First-principles data

ScCr2Ga4 (space group I4/mmm), (101) surface, 3.9 Å film by DFT-PBEsol → magnetic moment 0.00 μB per atom
Ni₂PtRu (100) surface (space group I-4m2), film 7.3 angstroms in thickness by DFT (LDA) → work function 5.51 eV
Ca2HfThBr12 (space group Pmm2), neutral Br vacancy (site 3 of 8), 32-atom cell by rVV10 → net spin moment of the cell 1 μB, largest spin moment on one atom 0.232 μB
VCo3Ga2 (space group P4/mmm) by AM05 (remark: doubtful: it includes the strain energy of another functional's geometry) → formation energy -0.28 eV per atom